## ZrFe3 in P63/mmc
r2SCAN results
net moment: 1.51 μB/atom